{"compound": "TiNb₂Ga₃", "space_group": "Cmmm, #65", "method": "r2SCAN+D3(BJ)", "E_form [eV atom⁻¹]": -0.4}
{"compound": "Cs₃RbOI₂", "space_group": "Immm, #71", "method": "DFT-HSE06", "calculated VBM–CBM gap [eV]": 2.0}
{"compound": "As4Te3", "space_group": "R-3m", "method": "TASK", "DOS near EF (about ±0.2 eV) [states/eV per atom]": 0.058}
{"compound": "ScCoC₂", "space_group": "P4/nmm, #129", "method": "DFT-PBEsol", "DOS near EF (about ±0.2 eV) [states/eV per atom]": 0.174}
{"compound": "YbNiAs", "space_group": "P-62m, #189", "system": "pressurized to 6 GPa", "method": "DFT-r2SCAN", "volume [A^3/atom]": 16}
{"compound": "GeO₂", "space_group": "P2₁/c, #14", "method": "DFT-HSE06", "remark": "doubtful", "orientationally averaged effective hole mass (harmonic average) [m_e]": 2.516}
{"compound": "ordered Mg₀.₂₅Zn₀.₇₅Se", "space_group": "P-43m, #215", "method": "DFT (LDA)", "C44 [GPa]": 31.72, "Voigt-Reuss-Hill Poisson ratio ν_VRH": 0.331, "isotropic aggregate VP [km s⁻¹]": 4.415, "polycrystalline transverse sound velocity [km s⁻¹]": 2.219, "Debye characteristic temperature from elastic data [K]": 259.7}
{"compound": "Nb₈Cd", "space_group": "I4/mmm, #139", "method": "DFT-HSE06", "DOS near EF (about ±0.2 eV) [states/eV per atom]": 0.858}
{"compound": "Rb₂SrF₂I₂", "space_group": "I4/mmm, #139", "system": "in the Rb₂CaF₂I₂ lattice", "method": "PBEsol+D3(BJ)", "orientationally averaged effective hole mass (harmonic average) [m_e]": 0.898}
{"compound": "Ag₅F₄Br", "space_group": "I4/m, #87", "method": "PET-MAD-S 1.6 (machine-learned potential)", "frequency of the lowest Γ-point optical mode (negative values denote imaginary frequencies) [cm^-1]": -41.02}
{"compound": "Cu₃VSSe₃", "space_group": "R3m, #160", "method": "DFT-PBEsol", "effective mass of electrons [m_e]": 1.50}
{"compound": "C₂H₆Cl₅SeTa", "space_group": "Cmc2₁, #36", "system": "pressurized to 1 GPa", "method": "revM11", "calculated VBM–CBM gap [eV]": 8.5}
{"compound": "Ga₅InN₆", "space_group": "Pmm2, #25", "method": "DFT (LDA)", "remark": "doubtful: it includes the strain energy of another functional's geometry", "E_form [eV atom⁻¹]": -0.6}
{"compound": "CO", "space_group": "Pnma, #62", "system": "pressurized to 0.5 GPa", "method": "mBJ", "effective mass of electrons [m_e]": 1.74}
{"compound": "TaCo₃B₂", "space_group": "P6/mmm, #191", "method": "PET-OMat-S (machine-learned potential)", "bulk modulus [GPa]": 275}
{"compound": "SnPt2S3Se3", "space_group": "P3m1", "system": "-2.4% biaxial strain in the (0001) plane, other dimensions held", "method": "rVV10", "E_strained − E_unstrained [meV atom⁻¹]": 16.28, "avg. in-plane stress (+ = tension) [GPa]": -5.220}
{"compound": "ThCuPO", "space_group": "P4/nmm", "system": "-1% biaxial strain in the (110) plane", "method": "MACE-MPA-0 (machine-learned potential)", "E_strained − E_unstrained [meV atom⁻¹]": 2.011, "avg. in-plane stress (+ = tension) [GPa]": -2.049}
{"compound": "ScAg₅", "space_group": "C2/m, #12", "method": "HSEsol", "volume [A^3/atom]": 17}
{"compound": "Ti2SiMoC4", "space_group": "P3m1", "system": "-2% biaxial strain in the (0001) plane", "method": "MACE-MPA-0 (machine-learned potential)", "E_strained − E_unstrained [meV atom⁻¹]": 9.551, "avg. in-plane stress (+ = tension) [GPa]": -6.351}
{"compound": "VRuCoAl", "space_group": "P4mm, #99", "method": "mBEEF", "calculated VBM–CBM gap [eV]": 0.0}
{"compound": "La₂Hf₂SiO₉", "space_group": "C2/m, #12", "system": "in the La₂Ti₂SiO₉ lattice", "method": "DFT-r2SCAN", "remark": "doubtful", "orientationally averaged effective hole mass (harmonic average) [m_e]": 1.645}
{"compound": "MgLa3O", "space_group": "Pm-3m", "method": "DFT-r2SCAN", "unit-cell parameter a [Å]": 5.123, "crystal density [g/cm³]": 5.645, "mean nearest-neighbour distance [Å]": 2.774, "shortest O–X distance (X in the first shell) [Å]": 2.561, "largest O–ligand distance in the first coordination shell [Å]": 2.561}
{"compound": "YLuTa2N4O2", "space_group": "Fmm2", "system": "on the lattice of LaLuTa2N4O2", "method": "LC-ωPBE", "absorption edge at α = 10 μm⁻¹ [eV]": 6.900, "optical reflectivity at a wavelength of 589 nm [%]": 15.49, "refractive index at 589 nm": 2.298, "extinction coefficient at 589 nm": 0.000, "refractive index at 193 nm": 2.852, "extinction coefficient at 193 nm": 0.000}
{"compound": "SnS", "space_group": "P4/nmm, #129", "system": "Cmce symmetry prior to optimization", "method": "PET-OMat-S (machine-learned potential)", "remark": "doubtful: it includes the strain energy of another functional's geometry", "relative energy vs. the P4/nmm polymorph [meV atom⁻¹]": 0.13}